crystal	symmetry	system	functional	remark	result
free-standing defect-free H-phase WSe<sub>2</sub> monolayer with one Cr adatom, at 2% biaxial tensile strain	-	-	RPBE on r²SCAN+rVV10 geometries	not checked against measurements; assumes that the spin changes freely	through-sheet diffusion barrier from where the atom lands 1.18 eV
free-standing HfO<sub>2</sub> slab (parent phase: polar orthorhombic Pca21, orientation: (100), cation layers: 6)	-	polar axis c, with 1 × (3 O replaced by 2 N) on each face per 25 Å² cell	LDA on r²SCAN+rVV10 geometries	not checked against measurements; the bare film is only metastable	reaction energy per 3 O replaced by 2 N in the bare film, consuming NH<sub>3</sub> and releasing H<sub>2</sub>O (negative if favorable) 5.157 eV
outward diffusion of N at the Si-terminated C49-TiSi2(021) surface	-	axes a < c < b, the most weakly bound atom of an adsorbed layer of 9.8 N atoms/nm² (8 per cell), with the others left on the surface, from its most stable site up to 2.37 Å deep to that on the surface	rev-vdW-DF2	not checked against measurements; the real surface would probably be partly covered by its own adatoms; the layer reconstructs the surface, and other reconstructions may be lower; a whole plane shifted sideways, so it may depend on the slab's size; a lower route may have been missed; the highest saddle may be that of a move along the surface; rough, as the saddle is mainly a motion of other atoms	shift in activation energy due to zero-point vibrations -0.03 eV; attempt frequency ν<sub>0</sub> (T = 300 °C) 8.3e+12 s⁻¹
cubic scandium oxide	-	Rh atom occupying a Sc lattice site, on the 8a site with 6 O neighbours at a mean 2.12 Å	r²SCAN with HSE06 band edges	-	0–0 transition energy for electron capture starting from charge state +1 3.89 eV; Franck-Condon shift d<sub>FC</sub> for capture of an electron by a center of charge +1 0.74 eV; average phonon energy ⟨ħω⟩ for electron trapping at a defect of charge +1 75 meV; lower limit on the Huang–Rhys factor for electron capture by a center of charge +1 9.8; configuration-coordinate crossing-point barrier for electron capture by the +1 charge state 3.35 eV; PL band width W(300 K) for electron capture by the +1 state 0.59 eV
Ag transport along the (10-11)/[1-210] symmetric tilt grain boundary in hexagonal close-packed Ru	-	-	DFT (PBEsol)	the same calculation in r2SCAN missed its lab check	activation energy Q for diffusion parallel to [1-210], incl. any defect formation 3.86 eV; activation energy Q for diffusion parallel to [10-1-2], incl. any defect formation 4.52 eV; activation energy in the easiest direction minus the bulk value -1.25 eV; activation enthalpy of s·δ·D<sub>gb</sub> relative to volume diffusion, lowest-energy direction -1.54 eV
amorphous gallium-zinc oxide (2:1 Ga:Zn)	-	Ga atom (bonded to 4 O; 1.97 Å from the defect) at an O vacancy with two H 3.4 and 5.8 Å away (charge +2; as one H on metal and a hydroxyl; the missing O was bonded to 2 Ga and 1 Zn; the metals nearest to the vacant site are Ga at 1.7 Å, Ga at 2.0 Å, Zn at 2.2 Å, Ga at 3.3 Å and Zn at 3.4 Å)	DFT (r2SCAN)	such values missed their lab check; a learned potential made the glass; includes a lasting rearrangement of the glass	⁷¹Ga quadrupole coupling C_Q (eQV_zz/h) -17.2 MHz; asymmetry parameter η of the electric field gradient tensor 0.53
zinc-blende indium phosphide	#216	Cd–C complex (Cd<sub>In</sub>–C<sub>P</sub>), charge -1, spin 1/2, about C3v symmetry, nucleus: P with 4 In at 2.55 to 2.61 Å, 3.93 Å from the atom with the most spin, mean of 3 alike	hybrid DFT (HSE06)	the isotropic part lacks core polarization	³¹P Fermi contact hyperfine constant 42.4 MHz; ³¹P dipolar HFC A<sub>dip</sub> (A∥ = A<sub>iso</sub> + 2A_dip) 14.9 MHz
amorphous mixed oxide of indium, gallium and zinc in the atomic proportions 1:4:1	-	O atom (bonded to 2 Ga and 1 Zn; 2.79 Å from the defect) at interstitial H (charge +1; as a hydroxyl; nearest metals Ga at 2.4 Å, Zn at 2.5 Å, Ga at 3.1 Å, Ga at 3.2 Å and Ga at 3.3 Å)	DFT (r2SCAN)	not checked against measurements; a learned potential made the glass; includes a lasting rearrangement of the glass; without the cell's charged background, about 0.2 eV higher per unit of positive charge; with the core hole its sign may differ	initial-state chemical shift of the O 1s binding energy from its mean in the defect-free film 0.14 eV; O 1s binding energy shift in the initial-state approximation, relative to the same atom without the defect -0.11 eV
amorphous Al<sub>2</sub>O<sub>3</sub>/amorphous InGaZnO<sub>4</sub> heterostructure	-	Ga atom (bonded to 4 O at 1.82 to 1.90 Å; 3.4 Å from the defect's centre; 1.2 Å into the amorphous InGaZnO4 from the interface) at an O vacancy with added H (charge +3; 0.4 Å into the amorphous InGaZnO4 from the interface) in a stack	r²SCAN ΔSCF on HSE06 geometries	atoms' shifts narrowly missed their lab check; one small model of the interface; includes a wider rearrangement of the stack; an unsure alignment; atoms move off their sites; the passivant doesn't stay bonded at the defect	Ga 2p core-level shift relative to the same atom in the defect-free structure 0.73 eV
polar orthorhombic Hf<sub>0.5</sub>Zr<sub>0.5</sub>O<sub>2</sub>(111) thin film (space group Pca2_1) with rhodium (111) top and bottom electrodes shorted together	-	6 cation planes thick, ordered alloy, fcc Rh strained to fit the film, abrupt single-domain model, polarization counted from cubic fluorite, with 1/2 O removed for each outermost cation at its top interface, polarized toward the top interface	RPBE on r²SCAN+rVV10 geometries	not checked against measurements	out-of-plane E-field in the film (negative if depolarizing) -0.7 MV/cm
N<sub>2</sub>H<sub>4</sub>* on Rh(100)	-	-	RPBE//rev-vdW-DF2	the same calculation in rev-vdW-DF2 missed its lab check	E<sub>ads</sub> (negative if bound) -0.76 eV; E<sub>form</sub> using NH<sub>3</sub> gas and H<sub>2</sub> gas as references 1.26 eV
monoclinic ZrO2	P21/c	Sc on Zr's site next to a vacancy of O, charge -1, on the O site with 4 Zr at 2.15 to 2.27 Å	DFT (r2SCAN)	the vacancy's electrons may be shared out unevenly	Bader charge on a single O atom at 2.1 Å from the defect centre -1.38 e; Bader charge on a single O atom at 2.2 Å from the defect centre -1.38 e; Bader charge on a single O atom at 2.3 Å from the defect centre -1.30 e; Bader charge on a single O atom at 2.4 Å from the defect centre -1.30 e; Bader charge of one Zr atom 2.7 Å from the defect center (lower value of the 2 types at that distance) 2.08 e; Bader charge of one Zr atom 2.7 Å from the defect center (higher value of the 2 types at that distance) 2.38 e